## monoclinic InAl7N8 in Cm, phosphorus substitutional on indium (PIn), atomically ordered alloy
r2SCAN with HSE06 band edges results
remark: the host's gap may be too narrow
ε(+2/0) − Ev: 4.02 eV
Ec − ε(+2/0): 0.51 eV

## β-Si3N4(0001) covered with NH2 (6.0 nm⁻²) and NH (6.0 nm⁻²), band of the Si-N stretch of NH2 bonded to Si (mixed with the motion of the slab's own bonds; 3 modes per cell) at the reacting site before the step N-H* + MoCl5 → N-MoCl4* + HCl, 1.5 nm² surface cell
rev-vdW-DF2 results
remark: not checked against measurements
integrated IR absorption intensity per cell, polarised along the surface normal: 57 km/mol

## In-Ga-Zn oxide (amorphous, 5:1:3 metal atomic ratio), H atom (of a hydroxyl; nearest O at 0.969 and 2.27 Å; its O has Zn at 2.03 Å (which has 4 O), In at 2.36 Å (6 O), In at 2.39 Å (6 O)) at interstitial H (charge +1; as a hydroxyl; nearest metals Zn at 2.4 Å, In at 2.7 Å, Ga at 2.8 Å, In at 2.8 Å and Zn at 3.0 Å)
LAK on r2SCAN geometries results
remark: such values missed their lab check, which had only other elements; a learned potential made the glass
²H quadrupole coupling constant C_Q: 0.296 MHz
ηQ: 0.05

## monoclinic WO3 in P21/c, boron in an interstitial position (B_i), best-case growth conditions for incorporation, μ_B = -2.89 eV with the elemental standard state as zero
r2SCAN with HSE06 band edges results
remark: a lower state may be missing; not checked against measurements
E_f(q = +3, EF = E_VBM): -7.59 eV
ΔHf (EF = E_VBM + Eg/2): -2.93 eV

## aqueous cleavage of the Si-O bond of SiF3-OSO2OH (a cluster model of SiO2 in sulfuric acid) by F⁻, 3 additional explicit H₂O, etchant at 1 mol L⁻¹, associative reaction path
PBE0-D3(BJ)/SMD//B3LYP-D4 results
remark: this method missed its lab check; the change with temperature is unreliable
base-10 logarithm of the per-bond Eyring rate in s⁻¹ at 80 °C and an etchant concentration of 1 mol L⁻¹: 9.4

## bixbyite In2O3, fluorine in an interstitial position (F_i), charge 0, spin 1/2, about C1 symmetry, nucleus: In with 6 O at 2.11 to 2.24 Å, 4.64 Å from the atom with the most spin
DD-PBE0 on HSE06 geometries results
remark: the isotropic part lacks core polarization
isotropic part of the ¹¹⁵In hyperfine interaction: -20.2 MHz
b(¹¹⁵In) (A∥ = a + 2b): 1.29 MHz

## monoclinic ZrO2 in P21/c, arsenic substitutional on zirconium (AsZr), charge 0, spin 1/2, about C1 symmetry, nucleus: O with 3 Zr at 2.09 to 2.21 Å, 2.51 Å from the atom with the most spin
PBEsol on HSE06 geometries results
remark: this charge is never the stable one
isotropic hyperfine parameter a for ¹⁷O: -14.9 MHz
A_dip(¹⁷O) (A∥ = A_iso + 2A_dip): -6.37 MHz
¹⁷O quadrupolar coupling constant CQ: -1.61 MHz
Voronoi atomic spin population ρ: 0.046 electrons

## the gas-phase dissociation CoCl(CO)3 → Co(CO)3 + Cl
B2GP-PLYP-D3(BJ)//ωB97X-D3(BJ) results
remark: not checked against measurements; a ground state's spin is unsure; spin-contaminated
dissociation energy at 0 K: 3.74 eV

## o-HfO2 (Pca2₁, polar), 0% biaxial strain in the (001) plane of the film
HSE06 on r2SCAN+rVV10 geometries results
remark: not checked against measurements
calculated energy gap: 6.14 eV

## In-Ga-Zn oxide (amorphous, 2:1:1 metal atomic ratio), In atom (with a share of the trapped electrons; neighbours O at 2.04, 2.08, 2.20 and 2.22 Å; nearest metal Zn at 2.64 Å; 2.11 Å from the defect) at an O vacancy (charge 0; the missing O was bonded to 3 In and 1 Zn; nearest metals Zn at 1.7 Å, In at 2.1 Å, In at 2.1 Å, In at 2.6 Å and In at 3.5 Å)
LAK ΔSCF on r2SCAN geometries results
remark: not checked against measurements; a learned potential made the glass
core-electron binding energy shift ΔCEBE of In 3d from the In mean in the defect-free film: -0.28 eV

## (0001)-oriented α-Al2O3 with a hydroxylated surface (15.3 bridging OH sites/nm²), band of the rock of CH3 bonded to Si (mixed with the bend of OH bonded to two Al; the highest in wavenumber of 3 such; 3 modes per cell) at the reacting site after the step O-H* + SiMe3Cl → O-SiMe3* + HCl, 1.4 nm² surface cell
r2SCAN+rVV10 results
remark: not checked against measurements; the product may have lower forms
integrated IR absorption intensity per cell, polarised along the surface normal: 23 km/mol

## 4H-SiC, gallium substitutional on silicon (GaSi), 4H polytype, charge 0, spin 1/2, on the hexagonal site of Si, about C1 symmetry, nucleus: Si with 4 C at 1.87 to 1.91 Å, 1.87 Å from the atom with the most spin
r2SCAN on HSE06 geometries results
remark: rough, as it's sensitive to the k-mesh; the isotropic part lacks core polarization
Si-29 contact hyperfine constant: 14.9 MHz
A_dip(²⁹Si) (A∥ = A_iso + 2A_dip): -1.68 MHz

## low-density non-crystalline InGaZnO4 (mass density 5.24 g/cm³), O atom (bonded to 1 In, 1 Ga and 1 Zn at 1.82 to 2.05 Å), pristine, quenched model 7
r2SCAN with semicore states results
remark: such values missed their lab check; a learned potential made the glass
C_Q (e²qQ/h) of ¹⁷O: 4.83 MHz

## GaN(0001), with three F for every four top Ga atoms, etch step *GaF2 + *N + HF(g) + HF(g) → *GaF2-F + *N-H + HF(g) (HF splitting its H-F bond over GaF2 and N, with a second HF as the proton's relay), 1.05 nm² supercell
rev-vdW-DF2//r2SCAN+rVV10 results
remark: not checked against measurements; other bonds change too; the polar slab has an unscreened field; the product isn't quite the equation's
reaction energy from the separated reactants to the separated products: -0.51 eV
ΔE from separated reactants to adsorbed products, prior to desorption: -0.81 eV
desorption energy (E_des) of the gas-phase product: 0.30 eV

## the gas-phase dissociative ionization e⁻ + Y(MeCp)3 → Y(MeCp)2 + MeCp⁺ + 2 e⁻
PBE0-D3(BJ)//ωB97X-D3(BJ) results
remark: not checked against measurements; a ground state's spin is unsure
thermodynamic threshold (T = 0 K): 11.78 eV

## zinc-blende GeSi, sulfur substitutional on germanium (SGe)
r2SCAN with HSE06 band edges results
zero-phonon line (ZPL) for hole capture at q = 0: 0.74 eV
dFC (hole capture, initial charge state 0): 0.08 eV
emission FWHM at 300 K for hole capture in charge state 0: 0.15 eV

## bare TiN(100), surface Ti atom (bonded to 5 N, and to F of the adsorbate; level with the adsorbate-free surface's top heavy atom; Ti-N 2.03 to 2.24 Å, Ti-adsorbate F 2.03 Å; one of 2 alike) beside intact adsorbed WF6, coverage 0.86 per nm²
r2SCAN ΔSCF on r2SCAN+rVV10 geometries results
remark: its lab check passed, but had no case like this
EB(Ti 2p3/2) − EB(substrate Ti 2p3/2): 0.37 eV
initial-state Ti 2p3/2 chemical shift referenced to the substrate signal: 0.48 eV
final-state contribution to the Ti 2p3/2 core-level shift relative to the substrate peak: -0.11 eV

## wurtzite GaN with Zr on 18.8% of the cation sites and compensating vacancies on 6.25% of the cation sites, stress-free, one quasi-random Ga36Zr9N48 cell, lowest unconstrained path found for polarization reversal in 48 formula units
PBEsol results
remark: not checked against measurements
ΔEsw (switching barrier): 73.8 meV per formula unit

## gaseous SnH(OH)3⁻, doublet, anion of: hydridotrihydroxotin
ωB97X-D3(BJ) results
zero-point energy correction: 1.217 eV
lowest normal-mode frequency (harmonic): 132 cm^-1
ω_max (harmonic): 3879 cm^-1

## pre-reaction complex of the gas-phase ligand exchange MoO2Br2 + Zn(C2H5)2 → MoO2(C2H5)Br + Zn(C2H5)Br, spin multiplicity 1
ωB97X-D3(BJ) results
distance between the Mo and Br atoms whose bond is broken in the reaction: 2.38 Å
Mo–Br Mayer BO (bond cleaved in the reaction): 1.07
distance between the Zn and C atoms whose bond is broken in the reaction: 1.96 Å
Zn–C Mayer BO (bond cleaved in the reaction): 0.96
separation of the molybdenum and carbon atoms between which the reaction forms a bond: 3.74 Å
Mayer bond order (MBO) of the Mo–C bond created during the reaction: 0.00

## a 6-atom Ti cluster on W(110), unreacted with the surface
PBEsol results
remark: the same calculation in r2SCAN+rVV10 missed its lab check
energy of the heaped or upright form less the flat-lying form: 2.12 eV

## Pca2_1 HfO2 (001) slab in vacuum (6 cation layers), polar axis [001], (1×2) surface cell of 52 Å² with 2 × (OH⁻ adsorbed on the P+ surface, H⁺ on the P− surface) and 1 Ca_Hf + 1 V_O, dopants at the slab center
LDA on r2SCAN+rVV10 geometries results
remark: not checked against measurements
solution energy (taking up rock-salt CaO and giving off monoclinic HfO2): -0.083 eV per Ca

## hexagonal MoS2 in P63/mmc, polytype 2H, tensile axis [2-1-10], other σij = 0
rev-vdW-DF2 results
true stress at 13.8% tensile strain: 15.7 GPa
true stress at 14.4% tensile strain: 15.8 GPa
true stress at 14.7% tensile strain: 15.9 GPa

## isolated Pd⁰–Tl⁰ atom pair, lowest-energy state found, zero impact parameter, as a function of c.m. collision energy
scalar-relativistic PBE0 results
remark: not checked against measurements; lacks spin-orbit coupling, which matters here
distance of closest approach r0 at E = 1 eV: 2.024 Å
distance of closest approach r0 at E = 3 eV: 1.928 Å
distance of closest approach r0 at E = 10 eV: 1.751 Å
distance of closest approach r0 at E = 30 eV: 1.536 Å
distance of closest approach r0 at E = 100 eV: 1.263 Å
distance of closest approach r0 at E = 300 eV: 1.006 Å

## barium-doped tetragonal HfO2 (space group P42/nmc) with Ba on 3.12% of its cation sites and compensating vacancies on 1.56% of its O sites, in-plane lattice fixed to the polar phase's (111) plane at -2% biaxial strain, most stable orientation of this phase, one Hf31BaO63 special quasirandom structure
PBEsol results
remark: the same calculation in r2SCAN+rVV10 missed its lab check; the tetragonal cell is distorted, and is tetragonal only on average
energy relative to the polar orthorhombic Pca2_1 film: 27.8 meV per formula unit

## monoclinic HfO2(010) between TiN(001) electrodes with 3.7 more O per nm², Ti atom (bonded to 1 O at 1.95 Å, 4 N at 2.04 to 2.26 Å and 1 C at 2.08 Å; bonded to the added C; in the electrode's outer plane) at C on N's site (in the electrode's outer plane) in a stack
r²SCAN results
remark: one small model of the interface
Bader partial charge q of titanium (ground state): 2.00 e

## gaseous Cu(acac)(PF3), name: (acetylacetonato)(trifluorophosphine)copper
ωB97M-V without VV10//ωB97X-D3(BJ) results
μ: 0.97 D

## bare p(2×2) buckled-dimer (100) surface of silicon modified by adding 6.8 chlorine atoms per square nanometer, recoil ejection of SiCl from the surface, center-of-mass impulse on SiCl along the outward normal, with its Si atom 1.94 Å below the highest atom and 3 Si-Si bonds to the substrate, cell area 1.18 nm², T = 0 K
HSE06 on r2SCAN geometries results
remark: the same calculation in r2SCAN missed its lab check on differences between elements' cohesive energies
unrelaxed binding energy of SiCl (cost of removal as a neutral unit, all atoms fixed): 6.27 eV

## trigonal LaAl2Ge2 in P-3m1, crystal structure from r2SCAN
HSE06 + Boltzmann transport with a constant relaxation time results
remark: the same calculation in r2SCAN missed its lab check on Hall coefficients for a constant mean free path; so anisotropic that a polycrystal's value can lie far from the mean
ordinary Hall coefficient for B ∥ a and ωcτ ≪ 1 at 295 K (RH < 0 for electrons): -2.32 ×10⁻¹⁰ m³/C
RH (ordinary, B → 0, B ∥ c, T = 295 K, negative if electron-like): -1.91 ×10⁻¹⁰ m³/C
ordinary Hall effect (OHE) coefficient averaged over orientations at 295 K (weak field, negative for electrons): -2.18 ×10⁻¹⁰ m³/C

## bare ruthenium(0001), reaction [C2H3O2]* + Ru(EtCp)(NC4H4) → EtCp* + [C2H3O2]Ru(NC4H4)* (Ru(EtCp)(NC4H4) = (ethylcyclopentadienyl)(pyrrolyl)ruthenium) at a full inhibitor layer of acetic acid (bound by AcOH → C2H3O2* + ½ H2; 7.6 per nm²), less one molecule per cell,, 1.57 nm² supercell, gas pressure 10 Pa
transition-state theory on r2SCAN+rVV10 results
remark: not checked against measurements; from a constrained structure, not a true saddle; with estimated vibrations
log10 of the first-order pre-exponential factor for reaction of the adsorbed species in s⁻¹ at 250 °C: 12.9
log10(k/s⁻¹) from the adsorbed state at 250 °C: -33.6

## CHC-covered Ni/Si-terminated NiSi(010) (b < a < c setting), supercell area of 1.16 nm²
r2SCAN+rVV10//rev-vdW-DF2 results
remark: not checked against measurements; the surface itself rearranges; at best metastable in rev-vdW-DF2
average formation energy per adsorbate at a coverage of 11.3 nm⁻², relative to gas-phase CH4 and H2: 3.95 eV

## quartz (SiO2) in P3221, arsenic substitutional on silicon complexed with a boron substitutional on silicon (AsSi–BSi), charge +1, spin 1/2, about C1 symmetry, nucleus: O with 2 Si at 1.61 to 1.63 Å, 2.63 Å from the atom with the most spin
DD-PBE0 on HSE06 geometries results
remark: HSE06, which gave the structure, may spread the hole too far
isotropic hyperfine parameter a for ¹⁷O: -9.89 MHz
A_dip(¹⁷O) (A∥ = A_iso + 2A_dip): -4.74 MHz
¹⁷O quadrupolar coupling constant CQ: -5.80 MHz
Voronoi atomic spin population ρ: 0.024 electrons